HISS run on wurtzite AlN, As substituting for Al (AsAl), net magnetization 0 μB (q = 0), 1 μB (q = -1) (remark: one charge is never the lowest (negative U); such values missed their lab check) finished: E(q = 0, Req of q = -1) − E(q = 0, Req of q = 0) = 1.81 eV, S (q = 0, from the q = -1 geometry) = 37, effective phonon energy at charge 0, 0/-1 configuration coordinate = 45 meV, E(q = -1, Req of q = 0) − E(q = -1, Req of q = -1) = 1.63 eV, S (q = -1, from the q = 0 geometry) = 47, effective phonon energy at charge -1, 0/-1 configuration coordinate = 32 meV
HSE06 hybrid DFT run on zinc-blende AlAs in F-43m, vacancy of As, net spin 1 μB at charge 0 and 0 μB at charge -1 (remark: one charge is never the lowest (negative U); such values missed their lab check) finished: E(q = 0, Req of q = -1) − E(q = 0, Req of q = 0) = 0.46 eV, S (q = 0, from the q = -1 geometry) = 29, effective phonon energy at charge 0, 0/-1 configuration coordinate = 16 meV, E(q = -1, Req of q = 0) − E(q = -1, Req of q = -1) = 0.56 eV, S (q = -1, from the q = 0 geometry) = 25, effective phonon energy at charge -1, 0/-1 configuration coordinate = 21 meV
DD-r²SCAN run on monoclinic O2Zr in P21/c, #14, Y substituting for Zr (YZr), spin state with total moment 2 μB for defect charge +1 and 1 μB for defect charge 0, metastable form of the defect at charge 0 (remark: the same atoms are lower as another defect; from an extrapolated curve; such values missed their lab check) finished: E(q = +1, Req of q = 0) − E(q = +1, Req of q = +1) = 1.07 eV, S (q = +1, from the q = 0 geometry) = 32
HISS run on bixbyite In2O3 in Ia-3, #206, As substituting for O (AsO), spin state with total moment 0 μB for defect charge +5 and 1 μB for defect charge +4, metastable form of the defect at charge +5 (remark: it has rearranged away from the named sites; one charge is never the lowest (negative U); an unsure charge correction; from an extrapolated curve; such values missed their lab check) finished: E(q = +4, Req of q = +5) − E(q = +4, Req of q = +4) = 2.81 eV
DD-r²SCAN run on monoclinic HfO2, La-Cu pair (La_Hf–Cu_i), spin state with total moment 0 μB for defect charge 0 and 1 μB for defect charge -1, metastable form of the defect at charge 0 (remark: one charge is never the lowest (negative U); from an extrapolated curve; such values missed their lab check) finished: E(q = -1, Req of q = 0) − E(q = -1, Req of q = -1) = 1.10 eV, S (q = -1, from the q = 0 geometry) = 30
r2SCAN meta-GGA run on HfO4Zr in Pc, #7, W-H pair (W_Hf–H_i), spin state with total moment 1 μB for defect charge -2 and 0 μB for defect charge -3, metastable form of the defect at charge -3 (remark: such values missed their lab check) finished: E(q = -2, Req of q = -3) − E(q = -2, Req of q = -2) = 0.67 eV, S (q = -2, from the q = -3 geometry) = 18, effective phonon energy at charge -2, -2/-3 configuration coordinate = 27 meV, E(q = -3, Req of q = -2) − E(q = -3, Req of q = -3) = 0.58 eV, S (q = -3, from the q = -2 geometry) = 15, effective phonon energy at charge -3, -2/-3 configuration coordinate = 25 meV
DD-r²SCAN run on 4H-CSi, Sc-vacancy pair (ScSi–VC), at the h site of C and the k site of Si, spin moment 0 μB in charge state +1 and 1 μB in charge state 0 (remark: such values missed their lab check) finished: E(q = +1, Req of q = 0) − E(q = +1, Req of q = +1) = 0.50 eV, S (q = +1, from the q = 0 geometry) = 10, effective phonon energy at charge +1, +1/0 configuration coordinate = 43 meV, E(q = 0, Req of q = +1) − E(q = 0, Req of q = 0) = 0.48 eV, S (q = 0, from the q = +1 geometry) = 9.9, effective phonon energy at charge 0, +1/0 configuration coordinate = 42 meV
r2SCAN meta-GGA run on monoclinic Ga2O3, O self-interstitial (O_i), spin state with total moment 0 μB for defect charge 0 and 1 μB for defect charge -1, metastable form of the defect at charge 0 (remark: one charge is never the lowest (negative U); from an extrapolated curve; such values missed their lab check) finished: E(q = -1, Req of q = 0) − E(q = -1, Req of q = -1) = 3.68 eV
r2SCAN meta-GGA run on fluorite CaF2, La substituting for Ca (LaCa), spin state with total moment 1 μB for defect charge 0 and 0 μB for defect charge -1, metastable form of the defect at charge -1 (remark: one charge would lose its carrier to a band; from an extrapolated curve; such values missed their lab check) finished: E(q = -1, Req of q = 0) − E(q = -1, Req of q = -1) = 0.96 eV, S (q = -1, from the q = 0 geometry) = 21
DD-r²SCAN run on hexagonal BN, antisite B on the N sublattice (BN), net magnetization 1 μB (q = -1), 0 μB (q = -2) (remark: such values missed their lab check) finished: E(q = -1, Req of q = -2) − E(q = -1, Req of q = -1) = 1.32 eV, E(q = -2, Req of q = -1) − E(q = -2, Req of q = -2) = 0.89 eV
HSE06 hybrid DFT run on quartz (O2Si) in P3221, #154, Ge-Sn pair (GeSi–SnSi), net magnetization 0 μB (q = 0), 1 μB (q = -1) (remark: the same atoms are lower as another defect; such values missed their lab check) finished: E(q = 0, Req of q = -1) − E(q = 0, Req of q = 0) = 2.04 eV, E(q = -1, Req of q = 0) − E(q = -1, Req of q = -1) = 1.50 eV
HISS run on zinc-blende SeZn, Se self-interstitial (Se_i), net magnetization 1 μB (q = +1), 0 μB (q = 0) (remark: such values missed their lab check) finished: E(q = +1, Req of q = 0) − E(q = +1, Req of q = +1) = 0.36 eV, S (q = +1, from the q = 0 geometry) = 23, effective phonon energy at charge +1, +1/0 configuration coordinate = 14 meV, E(q = 0, Req of q = +1) − E(q = 0, Req of q = 0) = 0.42 eV, S (q = 0, from the q = +1 geometry) = 23, effective phonon energy at charge 0, +1/0 configuration coordinate = 17 meV
HSE06 hybrid DFT run on α-BeO, O-site vacancy (VO), spin state with total moment 1 μB for defect charge -3 and 0 μB for defect charge -4, metastable form of the defect at charge -3 (remark: one charge is never the lowest (negative U); the same atoms are lower as another defect; an unsure charge correction; such values missed their lab check) finished: E(q = -3, Req of q = -4) − E(q = -3, Req of q = -3) = 1.91 eV, E(q = -4, Req of q = -3) − E(q = -4, Req of q = -4) = 1.38 eV
r2SCAN meta-GGA run on zinc-blende AsGa, Si-vacancy pair (SiAs–VAs), net magnetization 1 μB (q = +1), 0 μB (q = 0) (remark: one charge is never the lowest (negative U); one charge would lose its carrier to a band; such values missed their lab check) finished: E(q = 0, Req of q = +1) − E(q = 0, Req of q = 0) = 0.60 eV
HSE06 hybrid DFT run on zinc-blende InP, Ni substituting for In (NiIn), net magnetization 3 μB (q = 0), 2 μB (q = -1) (remark: such values missed their lab check) finished: E(q = 0, Req of q = -1) − E(q = 0, Req of q = 0) = 0.16 eV, S (q = 0, from the q = -1 geometry) = 9.1, effective phonon energy at charge 0, 0/-1 configuration coordinate = 16 meV, E(q = -1, Req of q = 0) − E(q = -1, Req of q = -1) = 0.18 eV, S (q = -1, from the q = 0 geometry) = 9.9, effective phonon energy at charge -1, 0/-1 configuration coordinate = 17 meV
HISS run on tetragonal O3SrTi in I4/mcm, #140, Au substituting for Ti (AuTi), net magnetization 0 μB (q = +1), 1 μB (q = 0) (remark: one charge is never the lowest (negative U); depends on the cell's size; may include a distortion of the host itself; such values missed their lab check) finished: E(q = +1, Req of q = 0) − E(q = +1, Req of q = +1) = 1.50 eV, S (q = +1, from the q = 0 geometry) = 34, effective phonon energy at charge +1, +1/0 configuration coordinate = 38 meV, E(q = 0, Req of q = +1) − E(q = 0, Req of q = 0) = 1.54 eV, S (q = 0, from the q = +1 geometry) = 35, effective phonon energy at charge 0, +1/0 configuration coordinate = 38 meV
r2SCAN meta-GGA run on cubic BAs in F-43m, vacancy of As, net spin 0 μB at charge +1 and 1 μB at charge 0 (remark: the same atoms are lower as another defect; such values missed their lab check) finished: E(q = +1, Req of q = 0) − E(q = +1, Req of q = +1) = 0.06 eV, S (q = +1, from the q = 0 geometry) = 2.0, effective phonon energy at charge +1, +1/0 configuration coordinate = 28 meV, E(q = 0, Req of q = +1) − E(q = 0, Req of q = 0) = 0.06 eV, S (q = 0, from the q = +1 geometry) = 2.0, effective phonon energy at charge 0, +1/0 configuration coordinate = 28 meV
DD-r²SCAN run on diamond-cubic Ge, P-Sb pair (PGe–SbGe), net magnetization 0 μB (q = +2), 1 μB (q = +1) (remark: one charge is never the lowest (negative U); the pair isn't bound at some charges; such values missed their lab check) finished: E(q = +2, Req of q = +1) − E(q = +2, Req of q = +2) = 0.26 eV, S (q = +2, from the q = +1 geometry) = 13, effective phonon energy at charge +2, +2/+1 configuration coordinate = 20 meV, effective phonon energy at charge +1, +2/+1 configuration coordinate = 14 meV
DD-r²SCAN run on zinc-blende GaP in F-43m, #216, Hf substituting for Ga (HfGa), net magnetization 1 μB (q = 0), 2 μB (q = -1) (remark: such values missed their lab check) finished: E(q = 0, Req of q = -1) − E(q = 0, Req of q = 0) = 0.07 eV, S (q = 0, from the q = -1 geometry) = 3.0, effective phonon energy at charge 0, 0/-1 configuration coordinate = 19 meV, E(q = -1, Req of q = 0) − E(q = -1, Req of q = -1) = 0.07 eV, S (q = -1, from the q = 0 geometry) = 2.9, effective phonon energy at charge -1, 0/-1 configuration coordinate = 19 meV
HISS run on wurtzite GaN in P63mc, Be on Ga's site next to Zn on Ga's site, net spin 0 μB at charge 0 and 1 μB at charge -1 (remark: one charge is never the lowest (negative U); a lower electronic state was found; from an extrapolated curve; such values missed their lab check) finished: E(q = -1, Req of q = 0) − E(q = -1, Req of q = -1) = 4.29 eV
r2SCAN meta-GGA run on alpha-Al2O3 in R-3c, #167, Co substituting for Al (CoAl), spin state with total moment 0 μB for defect charge 0 and 1 μB for defect charge -1, metastable form of the defect at charge -1 (remark: a lower electronic state was found; such values missed their lab check) finished: E(q = 0, Req of q = -1) − E(q = 0, Req of q = 0) = 1.35 eV, S (q = 0, from the q = -1 geometry) = 18, effective phonon energy at charge 0, 0/-1 configuration coordinate = 66 meV, E(q = -1, Req of q = 0) − E(q = -1, Req of q = -1) = 1.41 eV, S (q = -1, from the q = 0 geometry) = 20, effective phonon energy at charge -1, 0/-1 configuration coordinate = 63 meV
HSE06 hybrid DFT run on bixbyite O3Sc2, N substituting for O (NO), net magnetization 2 μB (q = +3), 1 μB (q = +2) (remark: one charge is never the lowest (negative U); such values missed their lab check) finished: E(q = +3, Req of q = +2) − E(q = +3, Req of q = +3) = 1.31 eV, S (q = +3, from the q = +2 geometry) = 23, effective phonon energy at charge +3, +3/+2 configuration coordinate = 52 meV, E(q = +2, Req of q = +3) − E(q = +2, Req of q = +2) = 1.36 eV, S (q = +2, from the q = +3 geometry) = 24, effective phonon energy at charge +2, +3/+2 configuration coordinate = 51 meV
HISS run on hexagonal La2O3 in P-3m1, #164, Ni substituting for La (NiLa), spin state with total moment 2 μB for defect charge -1 and 1 μB for defect charge -2, metastable form of the defect at charge -1 (remark: it has rearranged away from the named sites; such values missed their lab check) finished: E(q = -1, Req of q = -2) − E(q = -1, Req of q = -1) = 1.26 eV, S (q = -1, from the q = -2 geometry) = 43, effective phonon energy at charge -1, -1/-2 configuration coordinate = 25 meV, E(q = -2, Req of q = -1) − E(q = -2, Req of q = -2) = 1.27 eV, S (q = -2, from the q = -1 geometry) = 40, effective phonon energy at charge -2, -1/-2 configuration coordinate = 28 meV
HISS run on β-Si3N4 in P63/m, vacancy of N next to interstitial H, on the N site with 3 Si neighbours at a mean 1.73 Å, net spin 1 μB at charge +1 and 0 μB at charge 0, in a metastable form at charge +1 (remark: one charge is never the lowest (negative U); such values missed their lab check) finished: E(q = +1, Req of q = 0) − E(q = +1, Req of q = +1) = 1.59 eV, S (q = +1, from the q = 0 geometry) = 40, effective phonon energy at charge +1, +1/0 configuration coordinate = 36 meV, E(q = 0, Req of q = +1) − E(q = 0, Req of q = 0) = 1.86 eV, S (q = 0, from the q = +1 geometry) = 36, effective phonon energy at charge 0, +1/0 configuration coordinate = 47 meV